Relaxed structures from a DFT study of an O vacancy near the interface of HfO2 on Si(001)

They can include metastable forms and reference structures, such as a clean host or a free molecule. Learned potentials proposed many of the starting structures, and made any amorphous part.

A reaction's end (H6Hf39O89Si104), relaxed in r2SCAN under constraints:
238
Lattice="10.8885 0 0 0 10.8885 0 -0.3885 -0.5417 31.6355" pbc="T T T"
O 1.329 9.348 0.156
O 1.192 4.146 0.272
Si 7.638 8.378 0.384
Si 0.16 10.48 0.394
Si 5.358 10.704 0.425
Si 2.408 3.074 0.539
Si 10.872 5.19 0.648
Si 7.443 3.18 0.73
Si 5.826 4.974 0.724
Si 2.391 8.218 0.684
Si 1.234 1.315 1.671
Si 9.324 9.48 1.687
Si 6.532 1.337 1.834
Si 9.302 4.028 1.917
Si 3.971 4.109 1.927
Si 6.693 6.795 1.895
Si 3.924 9.501 1.876
Si 1.138 6.749 1.966
Si 8.01 -0.017 3.103
Si 10.724 2.605 3.137
Si 2.547 0.018 3.17
Si 5.279 8.127 3.224
Si 10.625 8.155 3.195
Si 5.215 2.659 3.277
Si 2.584 5.446 3.27
Si 8.049 5.472 3.29
Si 9.35 1.308 4.533
Si 1.185 4.02 4.524
Si 1.152 9.528 4.514
Si 6.661 9.521 4.521
Si 3.869 1.32 4.621
Si 6.624 4.066 4.568
Si 3.907 6.811 4.62
Si 9.378 6.809 4.649
Si 5.285 -0.036 5.912
Si 10.693 -0.031 5.917
Si 2.519 2.701 5.945
Si 8.001 2.693 5.9
Si 5.264 5.421 5.946
Si 10.753 5.405 5.922
Si 2.513 8.175 5.915
Si 7.981 8.175 5.938
Si 1.155 1.34 7.282
Si 6.634 1.337 7.281
Si 3.892 4.063 7.305
Si 9.361 4.059 7.261
Si 1.196 6.782 7.3
Si 6.626 6.803 7.283
Si 3.902 9.51 7.268
Si 9.343 9.512 7.308
Si 2.542 -0.011 8.612
Si 5.267 2.696 8.647
Si 10.703 2.711 8.641
Si 8.006 5.437 8.606
Si 5.246 8.145 8.636
Si 7.981 -0.017 8.669
Si 2.549 5.429 8.681
Si 10.702 8.138 8.653
Si 3.877 1.336 9.998
Si 9.351 1.363 10.008
Si 1.168 4.056 10.029
Si 6.646 4.094 9.965
Si 3.924 6.791 10.032
Si 9.344 6.768 10.015
Si 1.2 9.515 9.978
Si 6.59 9.501 10.014
Si 10.746 0.004 11.332
Si 8.001 2.762 11.335
Si 5.215 -0.021 11.37
Si 2.534 2.69 11.385
Si 5.295 5.41 11.368
Si 10.708 5.424 11.399
Si 7.934 8.1 11.354
Si 2.549 8.169 11.355
Si 6.569 1.44 12.62
Si 9.339 9.507 12.584
Si 3.924 4.051 12.717
Si 1.228 6.79 12.715
Si 1.185 1.337 12.782
Si 9.341 4.076 12.782
Si 6.612 6.74 12.8
Si 3.865 9.509 12.778
Si 7.972 0.059 13.808
Si 10.676 8.162 13.955
Si -0.143 2.744 14.14
Si 5.255 2.71 14.123
Si 2.636 5.44 14.083
Si 5.203 8.105 14.119
Si 2.534 -0.007 14.193
Si 7.976 5.381 14.208
Si 6.657 9.606 15.144
Si 9.242 1.337 15.287
Si 9.452 6.781 15.411
Si 1.107 9.435 15.426
Si 1.276 4.122 15.478
Si 3.948 1.342 15.57
Si 6.569 4.028 15.609
Si 3.916 6.759 15.623
Si 8.094 8.359 16.421
Si 10.31 -0.277 16.553
Si 5.539 0.006 16.743
Si 0.321 5.879 16.717
Si 1.971 7.633 16.654
Si 7.689 2.302 16.771
Si 2.855 3.015 16.86
Si 5.115 5.237 17.09
O 9.155 9.5 17.193
O 6.685 1.079 17.3
O 6.963 7.665 17.325
O 3.912 4.141 17.524
O 10.57 0.426 18.022
H 8.378 2.847 17.969
O 4.972 9.963 17.991
H 2.156 8.068 18.057
O 2.237 2.374 18.232
O -0.019 5.409 18.226
H 4.638 2.093 18.275
O 5.737 5.74 18.527
H 4.482 1.523 18.836
Hf 5.993 7.981 19.045
Hf 9.22 10.233 19.309
Hf 0.995 1.385 19.444
O 7.715 8.972 19.422
O 1.678 10.296 19.523
O 3.923 7.853 19.573
Hf 3.651 9.898 19.723
O 10.572 2.824 19.804
O 8.091 0.89 19.912
O 8.581 6.134 19.857
Hf 10.122 4.841 19.971
O 5.978 2.92 20.125
Hf 3.945 3.134 20.208
O 10.113 8.738 20.295
O 2.497 4.549 20.504
Hf 6.84 4.934 20.459
O 5.469 9.757 20.629
O 8.506 3.76 20.662
O 6.526 7.106 20.748
O 10.496 0.364 20.788
Hf 6.269 0.883 20.853
O 2.113 1.976 21.038
O 4.83 5.028 21.048
Hf 3.336 6.578 21.148
Hf 8.398 7.836 21.181
Hf 9.231 1.998 21.398
O 0.358 5.263 21.544
Hf 0.844 9.57 21.484
O 1.528 7.635 21.567
O 2.945 10.058 21.623
O 7.607 9.896 21.903
O 7.35 1.935 22.242
O 4.046 2.882 22.268
Hf 1.682 3.796 22.295
O 4.431 7.659 22.314
O 9.148 6.328 22.42
O 6.912 4.925 22.502
O -0.203 2.813 22.571
O 5.276 0.461 22.695
Hf 3.239 0.872 22.702
O 10.174 8.711 22.829
Hf 5.706 9.098 22.776
O 3.053 5.436 22.939
Hf 0.173 6.749 22.999
Hf 5.029 4.516 23.233
O 7.426 7.949 23.244
O 1.069 -0.288 23.28
O 9.263 0.74 23.403
O 2.057 2.228 23.667
Hf 8.631 9.747 23.727
Hf 7.854 5.997 24.027
Hf 0.234 1.459 24.099
Hf 6.798 1.481 24.135
O 0.884 5.031 24.062
O 1.649 7.721 24.338
O 5.984 3.24 24.432
O 3.333 -0.275 24.475
O 5.749 5.983 24.521
O 6.704 10.343 24.464
O 9.954 6.646 24.84
O 4.993 8.574 24.757
Hf 2.633 5.995 24.959
O 3.674 4.239 25.092
O 8.565 4.411 25.224
Hf 1.685 9.575 25.254
O 0.276 2.853 25.544
O 5.151 1.323 25.619
O 8.896 9.61 25.712
O 0.766 0.397 25.808
O 8.028 1.512 25.779
Hf 10.539 4.795 25.773
O 7.677 7.042 25.844
Hf 4.796 10.262 25.899
Hf 5.702 7.244 26.108
Hf 4.411 2.998 26.404
O 3.682 6.833 26.492
O 1.431 5.66 26.555
Hf 9.441 7.766 26.576
O 0.376 8.701 26.732
O 3.072 9.486 26.79
Hf 7.827 3.285 26.869
O 5.966 4.187 26.907
O 6.244 9.183 27.059
Hf 8.035 -0.146 27.318
O 2.539 2.691 27.346
Hf 0.509 1.823 27.367
O 9.805 3.38 27.365
O 9.916 5.985 27.516
O 4.519 0.311 27.949
O 9.845 0.493 27.864
O 7.121 1.691 28.027
Hf 2.365 6.673 28.128
O 6.144 6.722 28.119
O 8.925 8.894 28.218
O 1.458 0.22 28.562
O 3.705 5.285 28.674
Hf -0.047 9.718 28.693
O 4.761 2.945 28.778
O 7.851 4.315 28.756
Hf 3.142 9.93 28.815
Hf 5.882 4.883 28.893
Hf 10.126 4.626 29.028
O 1.657 8.462 29.009
O 0.562 2.975 29.097
O 6.957 -0.456 29.197
Hf 2.538 3.619 29.158
O 1.232 5.369 29.191
O 4.382 8.418 29.238
Hf 6.366 8.472 29.183
Hf 5.659 1.157 29.284
O 7.492 7.351 30.494
O 10.216 10.246 30.513
O 4.428 -0.047 30.64
O 2.795 2.431 30.749
O 5.363 4.87 30.804
H 7.263 2.302 30.885
O 9.784 5.129 30.913
H 2.658 6.996 31.167
O 6.085 9.012 31.579

A reaction's end (H6Hf39O89Si104), relaxed in r2SCAN:
238
Lattice="10.8885 0 0 0 10.8885 0 -0.3885 -0.5417 31.6355" pbc="T T T"
O 1.34 9.356 0.15
O 1.203 4.158 0.274
Si 7.646 8.382 0.382
Si 0.165 10.48 0.398
Si 5.371 10.713 0.425
Si 2.407 3.072 0.553
Si 7.455 3.181 0.73
Si 5.838 4.975 0.715
Si 10.873 5.192 0.654
Si 2.401 8.224 0.682
Si 1.236 1.315 1.679
Si 9.333 9.479 1.692
Si 6.544 1.341 1.839
Si 9.31 4.027 1.925
Si 3.983 4.111 1.924
Si 6.702 6.796 1.891
Si 3.936 9.506 1.874
Si 1.147 6.754 1.964
Si 8.022 -0.014 3.107
Si 10.732 2.606 3.146
Si 2.558 0.02 3.172
Si 5.29 8.13 3.223
Si 10.636 8.157 3.199
Si 5.227 2.664 3.279
Si 2.595 5.45 3.267
Si 8.058 5.476 3.292
Si 9.361 1.308 4.541
Si 1.199 4.023 4.526
Si 1.165 9.529 4.517
Si 6.673 9.522 4.523
Si 3.881 1.323 4.624
Si 6.636 4.07 4.571
Si 3.919 6.813 4.619
Si 9.39 6.81 4.651
Si 5.299 -0.034 5.915
Si 10.708 -0.03 5.922
Si 8.012 2.696 5.904
Si 5.278 5.425 5.948
Si 10.766 5.407 5.925
Si 2.527 8.177 5.917
Si 7.995 8.176 5.941
Si 2.533 2.704 5.95
Si 1.168 1.34 7.287
Si 6.647 1.34 7.285
Si 3.91 4.066 7.309
Si 9.375 4.06 7.264
Si 1.211 6.783 7.303
Si 6.64 6.805 7.286
Si 3.917 9.511 7.27
Si 9.359 9.512 7.313
Si 2.559 -0.01 8.616
Si 10.716 2.711 8.646
Si 8.022 5.438 8.609
Si 5.261 8.146 8.64
Si 7.998 -0.015 8.671
Si 5.284 2.699 8.655
Si 2.567 5.432 8.683
Si 10.72 8.14 8.658
Si 3.893 1.338 10.005
Si 9.364 1.365 10.016
Si 1.19 4.055 10.026
Si 6.665 4.096 9.973
Si 3.941 6.791 10.039
Si 9.363 6.767 10.017
Si 1.22 9.517 9.985
Si 6.606 9.505 10.013
Si -0.121 0.01 11.335
Si 8.015 2.762 11.35
Si 7.952 8.104 11.349
Si 5.235 -0.018 11.374
Si 2.551 2.693 11.394
Si 5.312 5.41 11.378
Si 10.734 5.419 11.394
Si 2.572 8.173 11.365
Si 6.573 1.446 12.639
Si 9.356 9.513 12.575
Si 3.945 4.045 12.73
Si 1.251 6.782 12.714
Si 1.203 1.341 12.795
Si 9.38 4.07 12.783
Si 6.633 6.747 12.798
Si 3.891 9.515 12.788
Si 7.996 0.066 13.804
Si 10.691 8.159 13.935
Si 2.662 5.439 14.093
Si 5.235 8.115 14.129
Si 2.555 -0.001 14.202
Si -0.117 2.742 14.172
Si 5.249 2.698 14.162
Si 8.013 5.384 14.183
Si 6.688 9.627 15.152
Si 9.251 1.328 15.307
Si 9.472 6.784 15.394
Si 1.128 9.424 15.395
Si 1.319 4.122 15.511
Si 3.926 1.328 15.639
Si 6.623 4.036 15.58
Si 3.949 6.759 15.627
Si 8.118 8.358 16.417
Si 10.344 10.59 16.537
Si 1.997 7.641 16.638
Si 0.343 5.895 16.702
Si 5.551 0.005 16.76
Si 7.69 2.306 16.785
Si 2.902 3.054 16.951
Si 5.205 5.247 17.065
O 9.202 9.476 17.199
O 6.628 1.141 17.332
O 6.987 7.67 17.32
O 4.084 4.089 17.516
O 10.652 0.391 18.001
H 8.389 2.852 17.975
H 2.157 8.105 18.034
O 5.061 9.903 17.989
O -0.017 5.437 18.211
H 2.888 0.426 18.435
O 2.347 2.65 18.435
O 5.799 5.751 18.509
Hf 5.973 8.041 19.014
Hf 9.293 10.167 19.314
Hf 1.129 1.244 19.394
O 7.734 8.966 19.42
O 3.88 7.874 19.536
Hf 3.565 9.944 19.633
O 1.504 10.029 19.666
O 8.122 0.83 19.847
O -0.207 2.759 19.785
Hf 10.151 4.775 19.926
O 8.598 6.096 19.902
H 4.359 1.018 20.049
O 5.877 2.883 20.017
Hf 3.85 3.212 20.2
Hf 6.832 4.931 20.389
O 10.073 8.684 20.394
O 8.496 3.693 20.513
O 2.445 4.613 20.531
O 5.434 9.776 20.569
O 6.49 7.1 20.695
O 10.521 0.347 20.782
Hf 6.295 0.873 20.75
O 2.182 1.907 21.012
O 4.805 5.025 20.991
Hf 3.331 6.615 21.131
Hf 8.341 7.794 21.178
Hf 9.274 1.975 21.311
Hf 0.842 9.525 21.547
O 0.285 5.235 21.558
O 1.526 7.6 21.62
O 2.968 10.125 21.612
O 7.557 9.907 21.902
O 7.367 1.913 22.131
O 3.995 2.91 22.244
Hf 1.645 3.811 22.324
O 4.429 7.673 22.302
O 6.902 4.961 22.431
O 9.124 6.35 22.465
O 5.256 0.52 22.617
O -0.227 2.792 22.56
Hf 5.665 9.146 22.742
Hf 3.211 0.879 22.759
O 3.054 5.439 22.943
O 10.18 8.716 22.935
Hf 0.146 6.734 23.023
Hf 5.032 4.52 23.196
O 7.374 7.953 23.229
O 1.086 -0.266 23.309
O 9.211 0.731 23.416
O 2.01 2.246 23.675
Hf 8.59 9.723 23.724
Hf 7.821 5.989 24.023
Hf 0.188 1.448 24.105
Hf 6.829 1.492 24.052
O 0.877 5.012 24.062
O 6.074 3.259 24.305
O 1.65 7.707 24.365
O 6.634 10.365 24.443
O 3.326 -0.258 24.487
O 5.718 5.983 24.506
O 4.957 8.587 24.749
O 9.95 6.627 24.865
Hf 2.639 5.971 24.957
O 3.686 4.203 25.099
O 8.547 4.41 25.217
Hf 1.67 9.567 25.268
O 0.241 2.841 25.548
O 5.128 1.381 25.567
O 8.843 9.606 25.712
O 0.744 0.393 25.818
O 7.997 1.504 25.766
Hf 10.516 4.787 25.785
O 7.65 7.044 25.829
Hf 4.815 10.298 25.877
Hf 5.671 7.262 26.089
Hf 4.348 2.97 26.46
O 1.418 5.636 26.55
O 3.668 6.816 26.498
Hf 9.413 7.764 26.575
O 0.348 8.703 26.729
Hf 7.791 3.274 26.843
O 3.077 9.485 26.778
O 5.93 4.16 26.889
O 6.233 9.198 27.047
Hf 8.012 -0.141 27.317
Hf 0.471 1.816 27.376
O 2.484 2.688 27.377
O 9.769 3.374 27.363
O 9.893 5.984 27.52
O 4.501 0.344 27.924
O 9.823 0.482 27.873
O 7.105 1.694 28.025
Hf 2.326 6.653 28.12
O 6.117 6.727 28.105
O 8.9 8.886 28.222
O 1.438 0.211 28.563
O 7.821 4.322 28.741
O 3.665 5.276 28.689
Hf -0.064 9.71 28.699
O 4.73 2.947 28.78
Hf 3.134 9.924 28.785
Hf 5.852 4.884 28.874
Hf 10.069 4.619 29.032
O 1.652 8.454 28.992
O 0.509 2.969 29.115
O 6.938 -0.45 29.19
Hf 2.48 3.62 29.187
O 1.188 5.364 29.192
Hf 6.376 8.471 29.176
Hf 5.64 1.162 29.283
O 4.396 8.453 29.254
O 7.498 7.355 30.492
O 10.207 10.239 30.519
O 4.444 -0.024 30.648
O 2.777 2.419 30.754
O 5.374 4.872 30.794
H 7.279 2.299 30.886
O 9.765 5.12 30.925
H 2.665 7.001 31.164
O 6.099 9.021 31.583

A reaction's end (H6Hf39O89Si104), relaxed in r2SCAN:
238
Lattice="10.8885 0 0 0 10.8885 0 -0.3885 -0.5417 31.6355" pbc="T T T"
O 1.346 9.364 0.146
O 1.209 4.168 0.27
Si 7.653 8.392 0.378
Si 0.171 10.489 0.394
Si 5.378 10.723 0.421
Si 2.413 3.082 0.548
Si -0.009 5.202 0.649
Si 7.46 3.191 0.726
Si 5.843 4.985 0.711
Si 2.407 8.233 0.677
Si 1.242 1.324 1.675
Si 9.34 9.488 1.688
Si 6.551 1.35 1.836
Si 9.316 4.037 1.921
Si 3.989 4.12 1.92
Si 6.708 6.806 1.888
Si 3.942 9.516 1.869
Si 1.153 6.763 1.96
Si 8.029 -0.005 3.103
Si 10.738 2.616 3.142
Si 2.565 0.03 3.168
Si 5.296 8.139 3.219
Si 10.643 8.167 3.195
Si 5.233 2.674 3.275
Si 2.601 5.459 3.263
Si 8.065 5.485 3.288
Si 9.367 1.317 4.537
Si 1.205 4.032 4.522
Si 1.171 9.539 4.513
Si 6.68 9.531 4.519
Si 3.888 1.333 4.62
Si 6.642 4.079 4.567
Si 3.926 6.822 4.615
Si 9.396 6.82 4.647
Si 5.305 -0.024 5.911
Si 10.714 -0.021 5.918
Si 2.539 2.713 5.947
Si 8.019 2.705 5.9
Si 5.284 5.434 5.944
Si 10.773 5.416 5.921
Si 2.533 8.187 5.913
Si 8.002 8.186 5.937
Si 1.175 1.35 7.283
Si 6.654 1.349 7.282
Si 3.916 4.075 7.305
Si 9.382 4.069 7.26
Si 1.218 6.793 7.299
Si 6.647 6.814 7.282
Si 3.923 9.52 7.266
Si 9.366 9.522 7.308
Si 2.566 -0.001 8.612
Si 10.723 2.72 8.642
Si 8.028 5.447 8.605
Si 5.267 8.155 8.636
Si 8.004 -0.005 8.667
Si 5.29 2.709 8.651
Si 2.573 5.442 8.679
Si 10.727 8.149 8.655
Si 3.9 1.347 10.001
Si 9.371 1.374 10.011
Si 1.196 4.064 10.022
Si 6.672 4.105 9.97
Si 3.948 6.8 10.035
Si 9.369 6.776 10.013
Si 1.226 9.526 9.981
Si 6.612 9.514 10.009
Si -0.115 0.019 11.331
Si 8.022 2.771 11.346
Si 7.958 8.113 11.345
Si 5.242 -0.009 11.37
Si 2.557 2.702 11.389
Si 5.319 5.419 11.374
Si 10.741 5.428 11.39
Si 2.578 8.182 11.361
Si 6.579 1.455 12.635
Si 9.363 9.522 12.57
Si 3.952 4.054 12.726
Si 1.257 6.792 12.71
Si 1.209 1.35 12.791
Si 9.386 4.079 12.779
Si 6.64 6.757 12.794
Si 3.897 9.524 12.784
Si 8.002 0.075 13.8
Si 10.697 8.168 13.93
Si 2.668 5.448 14.088
Si 5.241 8.125 14.125
Si 2.561 0.008 14.198
Si 5.256 2.707 14.158
Si -0.111 2.751 14.168
Si 8.019 5.393 14.179
Si 6.694 9.636 15.149
Si 9.257 1.337 15.304
Si 9.478 6.794 15.39
Si 1.134 9.433 15.391
Si 1.325 4.131 15.507
Si 3.932 1.337 15.635
Si 6.629 4.046 15.576
Si 3.955 6.769 15.622
Si 8.124 8.368 16.413
Si 10.351 10.599 16.533
Si 2.003 7.65 16.634
Si 0.349 5.904 16.697
Si 5.557 0.015 16.756
Si 7.696 2.316 16.781
Si 2.908 3.063 16.946
Si 5.211 5.256 17.061
O 9.209 9.485 17.195
O 6.633 1.15 17.328
O 6.994 7.679 17.317
O 4.09 4.098 17.512
O 10.659 0.401 17.997
H 8.395 2.861 17.971
H 2.163 8.113 18.03
O 5.067 9.913 17.984
O -0.011 5.447 18.206
H 2.896 0.438 18.434
O 2.352 2.66 18.431
O 5.805 5.76 18.505
Hf 5.979 8.05 19.01
Hf 9.299 10.177 19.311
Hf 1.135 1.254 19.39
O 7.741 8.976 19.416
O 3.886 7.883 19.531
Hf 3.572 9.954 19.629
O 1.51 10.038 19.662
O 8.129 0.839 19.843
O -0.2 2.769 19.78
Hf 10.157 4.785 19.922
O 8.604 6.106 19.898
H 4.367 1.029 20.043
O 5.884 2.894 20.012
Hf 3.857 3.222 20.195
Hf 6.839 4.941 20.385
O 10.079 8.695 20.39
O 8.502 3.703 20.509
O 2.452 4.623 20.526
O 5.44 9.785 20.565
Hf 6.302 0.882 20.746
O 6.496 7.109 20.691
O 10.528 0.357 20.778
O 2.189 1.917 21.008
O 4.812 5.035 20.987
Hf 3.338 6.625 21.127
Hf 8.347 7.804 21.174
Hf 9.28 1.984 21.307
Hf 0.849 9.535 21.543
O 0.291 5.246 21.554
O 1.533 7.61 21.616
O 2.975 10.135 21.608
O 7.563 9.918 21.898
O 7.374 1.923 22.127
O 4.003 2.919 22.239
Hf 1.651 3.821 22.319
O 4.435 7.683 22.297
O 6.909 4.97 22.427
O 9.131 6.361 22.461
O 5.263 0.53 22.613
O -0.22 2.803 22.556
Hf 5.671 9.156 22.738
Hf 3.218 0.89 22.755
O 3.061 5.448 22.938
O 10.187 8.727 22.932
Hf 0.153 6.745 23.018
Hf 5.039 4.53 23.192
O 7.38 7.963 23.225
O 1.093 -0.255 23.305
O 9.218 0.741 23.412
O 2.017 2.257 23.67
Hf 8.597 9.733 23.72
Hf 6.836 1.502 24.048
Hf 7.828 5.999 24.018
Hf 0.195 1.458 24.101
O 0.884 5.022 24.057
O 6.082 3.27 24.302
O 1.657 7.717 24.362
O 6.64 10.375 24.439
O 3.333 -0.248 24.483
O 5.725 5.993 24.501
O 4.964 8.597 24.745
O 9.957 6.637 24.861
Hf 2.646 5.98 24.953
O 3.693 4.213 25.095
O 8.554 4.421 25.212
Hf 1.677 9.577 25.263
O 0.248 2.851 25.544
O 5.134 1.391 25.563
O 8.85 9.617 25.707
O 0.751 0.403 25.814
O 8.004 1.514 25.761
Hf 10.523 4.797 25.781
O 7.657 7.055 25.824
Hf 4.822 10.308 25.872
Hf 5.678 7.272 26.084
Hf 4.354 2.98 26.456
O 1.425 5.645 26.545
O 3.674 6.826 26.494
Hf 9.42 7.774 26.57
O 0.355 8.713 26.724
Hf 7.797 3.285 26.838
O 3.085 9.495 26.774
O 5.937 4.17 26.885
O 6.24 9.208 27.042
Hf 8.019 -0.131 27.312
Hf 0.478 1.826 27.372
O 2.49 2.699 27.372
O 9.776 3.384 27.359
O 9.9 5.995 27.515
O 4.508 0.354 27.92
O 9.829 0.492 27.869
O 7.112 1.704 28.021
Hf 2.333 6.662 28.116
O 6.124 6.737 28.101
O 8.907 8.896 28.218
O 1.445 0.221 28.558
O 7.828 4.332 28.737
O 3.672 5.286 28.685
Hf -0.057 9.72 28.694
O 4.737 2.957 28.777
Hf 3.141 9.934 28.78
Hf 5.858 4.894 28.87
Hf 10.075 4.629 29.027
O 1.659 8.464 28.987
O 0.516 2.979 29.11
O 6.945 -0.44 29.186
Hf 2.486 3.63 29.183
O 1.194 5.374 29.188
Hf 6.383 8.481 29.172
Hf 5.648 1.172 29.279
O 4.404 8.464 29.25
O 7.505 7.365 30.488
O 10.214 10.249 30.514
O 4.451 -0.013 30.645
O 2.783 2.428 30.75
O 5.38 4.882 30.791
H 7.281 2.308 30.882
O 9.772 5.13 30.92
H 2.671 7.01 31.16
O 6.106 9.031 31.579

A reaction's end (H6Hf39O89Si104), relaxed in r2SCAN:
238
Lattice="10.8885 0 0 0 10.8885 0 -0.3885 -0.5417 31.6355" pbc="T T T"
O 1.349 9.336 0.157
O 1.215 4.137 0.265
Si 7.655 8.375 0.364
Si 0.182 10.468 0.396
Si 5.381 10.714 0.427
Si 2.432 3.063 0.518
Si 7.471 3.168 0.722
Si 5.85 4.961 0.714
Si 0.005 5.177 0.651
Si 2.417 8.207 0.674
Si 1.266 1.299 1.664
Si 9.349 9.458 1.682
Si 6.569 1.325 1.837
Si 9.33 4.006 1.918
Si 4.001 4.082 1.916
Si 6.724 6.78 1.882
Si 3.956 9.485 1.868
Si 1.173 6.73 1.962
Si 8.042 -0.04 3.101
Si 10.755 2.582 3.134
Si 2.578 -0.003 3.165
Si 5.31 8.105 3.216
Si 10.655 8.132 3.19
Si 5.246 2.638 3.275
Si 2.616 5.419 3.263
Si 8.078 5.453 3.284
Si 9.388 1.277 4.531
Si 1.222 3.99 4.521
Si 1.186 9.5 4.51
Si 6.697 9.491 4.517
Si 3.906 1.29 4.619
Si 6.658 4.041 4.564
Si 3.945 6.779 4.612
Si 9.415 6.779 4.644
Si 5.323 -0.071 5.91
Si 10.73 -0.064 5.917
Si 2.556 2.667 5.944
Si 8.036 2.661 5.895
Si 5.3 5.39 5.944
Si 10.789 5.372 5.919
Si 2.549 8.141 5.909
Si 8.019 8.141 5.935
Si 1.196 1.3 7.282
Si 6.676 1.298 7.279
Si 3.935 4.024 7.305
Si 9.401 4.019 7.258
Si 1.238 6.743 7.297
Si 6.669 6.764 7.281
Si 3.944 9.468 7.265
Si 9.385 9.473 7.307
Si 2.584 -0.057 8.61
Si 5.309 2.652 8.647
Si 10.744 2.669 8.64
Si 8.046 5.392 8.605
Si 5.29 8.1 8.635
Si 8.023 -0.06 8.669
Si 2.591 5.387 8.679
Si 10.745 8.096 8.652
Si 3.921 1.286 9.997
Si 9.399 1.315 10.009
Si 1.215 4.008 10.029
Si 6.693 4.042 9.968
Si 3.975 6.737 10.032
Si 9.39 6.717 10.011
Si 1.251 9.463 9.979
Si 6.635 9.454 10.014
Si -0.088 -0.043 11.328
Si 8.049 2.709 11.342
Si 7.981 8.046 11.35
Si 5.257 -0.073 11.372
Si 2.579 2.636 11.388
Si 5.338 5.348 11.374
Si -0.133 5.374 11.397
Si 2.604 8.112 11.357
Si 6.612 1.383 12.625
Si 9.397 9.453 12.566
Si 3.97 3.98 12.731
Si 1.287 6.727 12.715
Si 1.238 1.281 12.793
Si 9.402 4.017 12.785
Si 6.661 6.678 12.794
Si 3.916 9.45 12.785
Si 8.026 -0.007 13.79
Si -0.144 8.117 13.936
Si 5.297 2.635 14.148
Si 2.675 5.36 14.1
Si 5.259 8.039 14.118
Si 2.583 -0.071 14.207
Si -0.086 2.685 14.16
Si 8.034 5.322 14.198
Si 6.727 9.536 15.129
Si 9.281 1.271 15.273
Si 9.533 6.723 15.368
Si 1.153 9.38 15.441
Si 1.343 4.034 15.536
Si 4.006 1.234 15.613
Si 6.636 3.964 15.604
Si 3.958 6.692 15.616
Si 8.181 8.286 16.394
Si 10.345 10.561 16.56
Si 0.367 5.828 16.716
Si 2.02 7.571 16.657
Si 5.607 -0.12 16.763
Si 7.724 2.215 16.771
Si 2.955 2.918 16.92
Si 5.177 5.17 17.066
O 9.199 9.446 17.195
O 6.733 0.982 17.306
O 7.1 7.506 17.283
O 4.053 4.016 17.543
O 5.096 9.635 17.867
O 10.553 0.43 18.014
H 8.418 2.762 17.963
H 2.205 7.994 18.064
O -0.04 5.428 18.228
O 2.425 2.363 18.378
O 5.736 5.733 18.508
Hf 5.995 7.923 18.897
H 4.61 0.753 18.969
Hf 9.145 10.268 19.295
Hf 0.947 1.428 19.437
O 7.637 9.005 19.365
O 1.706 10.378 19.508
O 3.933 7.951 19.564
Hf 3.715 10.018 19.662
O 10.517 2.872 19.757
O 8.527 6.175 19.846
O 8.023 0.936 19.91
O 5.822 2.984 20.041
Hf 10.067 4.89 19.967
Hf 3.806 3.264 20.244
O 10.049 8.802 20.295
Hf 6.788 5.005 20.45
O 2.42 4.68 20.504
O 8.435 3.797 20.62
O 6.465 7.16 20.71
O 5.414 9.955 20.694
O 10.464 0.419 20.761
Hf 6.161 1.034 20.798
H 4.147 1.261 20.768
O 2.025 2.067 21.038
O 4.768 5.112 21.032
Hf 3.321 6.713 21.149
Hf 8.315 7.899 21.174
Hf 9.179 2.044 21.372
Hf 0.834 9.64 21.463
O 0.282 5.32 21.553
O 1.49 7.701 21.552
O 2.907 10.135 21.61
O 7.613 9.902 21.877
O 7.292 2.016 22.197
O 3.89 3.059 22.295
Hf 1.629 3.888 22.34
O 4.416 7.772 22.323
O 9.095 6.412 22.415
O 6.86 4.998 22.492
O -0.26 2.876 22.555
O 5.248 0.602 22.742
Hf 3.195 0.953 22.682
O 10.168 8.782 22.841
Hf 5.682 9.218 22.785
O 3.007 5.566 22.942
Hf 0.126 6.825 22.987
Hf 4.971 4.623 23.235
O 1.032 -0.213 23.262
O 7.373 8.009 23.253
O 9.196 0.81 23.376
O 1.994 2.285 23.673
Hf 8.611 9.799 23.716
Hf 7.814 6.065 24.026
Hf 0.175 1.521 24.086
Hf 6.768 1.551 24.11
O 0.848 5.096 24.062
O 1.605 7.799 24.334
O 5.898 3.292 24.394
O 6.689 10.411 24.436
O 3.297 -0.186 24.477
O 5.713 6.058 24.529
O 9.915 6.702 24.834
O 4.959 8.659 24.764
Hf 2.593 6.084 24.962
O 3.628 4.327 25.085
O 8.525 4.467 25.221
Hf 1.652 9.651 25.243
O 0.23 2.913 25.535
O 5.156 1.387 25.65
O 8.867 9.669 25.705
O 0.709 0.455 25.795
O 7.998 1.572 25.775
Hf 10.499 4.855 25.771
O 7.643 7.105 25.845
Hf 4.752 10.338 25.91
Hf 5.67 7.326 26.11
Hf 4.388 3.073 26.381
O 3.648 6.907 26.498
O 1.391 5.729 26.554
Hf 9.409 7.826 26.573
O 0.344 8.763 26.731
O 3.034 9.559 26.788
Hf 7.804 3.335 26.876
O 5.949 4.245 26.891
O 6.221 9.256 27.054
Hf 8.003 -0.085 27.312
O 2.511 2.749 27.328
Hf 0.48 1.879 27.358
O 9.782 3.439 27.367
O 9.882 6.043 27.517
O 9.815 0.551 27.87
O 4.489 0.361 27.964
O 7.101 1.747 28.036
Hf 2.333 6.722 28.131
O 6.113 6.782 28.114
O 8.889 8.949 28.214
O 1.432 0.273 28.552
O 4.736 2.999 28.748
O 3.68 5.335 28.675
Hf -0.071 9.772 28.677
O 7.825 4.37 28.757
Hf 3.117 9.978 28.82
Hf 5.857 4.937 28.883
Hf 10.104 4.677 29.028
O 1.637 8.51 29.003
O 0.542 3.023 29.092
Hf 2.52 3.659 29.147
O 6.934 -0.397 29.198
O 1.206 5.415 29.191
O 4.375 8.483 29.239
Hf 6.363 8.525 29.184
Hf 5.633 1.213 29.288
O 7.494 7.364 30.468
O 10.227 10.246 30.521
O 4.44 -0.007 30.664
O 2.8 2.439 30.716
O 5.36 4.869 30.799
H 7.294 2.289 30.879
O 9.786 5.13 30.931
H 2.677 6.992 31.149
O 6.105 9.021 31.566
